Computed values

When Mg<sub>5</sub>Cd<sub>3</sub>S<sub>4</sub>Se<sub>4</sub> (P3m1) is calculated with vdW-DF3-opt2, the theoretical direct band gap is 1.229 eV. When VW3Se8 (Imm2) is calculated with rev-vdW-DF2, the formation energy is -0.58 eV atom⁻¹. We ran HSE06+D3 on H<sub>3</sub>PO<sub>4</sub> (Cm) (P = 4 GPa) and found that its longest H–neighbour distance in the first coordination sphere is 0.986 Å and its relative volume variation is -15.39 %. When In3Se (R-3m) is calculated with HSEsol, the average DOS within approximately ±0.2 eV of the Fermi level is 0.307 states/eV per atom, the mean carrier speed at the Fermi energy is 10.46 10⁵ m/s and the ΔE (vs. Imm2 phase) is -33.76 meV/atom. We ran B1WC on SnZrTe<sub>4</sub> (Cmc2<sub>1</sub>) (+2.25% [010] uniaxial strain) and found that its theoretical band gap E<sub>g</sub> is 0.90 eV. We ran HSE on BiIrS (P2<sub>1</sub>3) (-1.2% [001] uniaxial strain) and found that its theoretical direct band gap is 1.784 eV, its strain energy is 2.336 meV/atom and its applied uniaxial stress (σ > 0 for tension) is -3.237 GPa. We ran r²SCAN on Li<sub>2</sub>IrMg (I4/mmm) and found that its formation energy is -0.13 eV atom⁻¹. When Sr<sub>4</sub>PBiO (I4mm) is calculated with SCAN+rVV10, the theoretical band gap E<sub>g</sub> is 1.33 eV. When HfTa2C (Cmcm) is calculated with SevenNet-l3i5 (machine-learned potential), the volume is 16.4 Å3/atom. We ran OFR2 on Sn<sub>2</sub>In<sub>3</sub>Pd<sub>4</sub>Sb (P3m1) and found that its average DOS within approximately ±0.2 eV of the Fermi level is 0.337 states/eV per atom. When ReRbO<sub>3</sub>Cl (P2<sub>1</sub>/m) is calculated with HSE (remark: doubtful: it includes the strain energy of another functional's geometry), the formation energy is -1.47 eV atom⁻¹. When Cd<sub>2</sub>PCl (R3m) is calculated with GGA-PBEsol, the bulk modulus B is 33 GPa.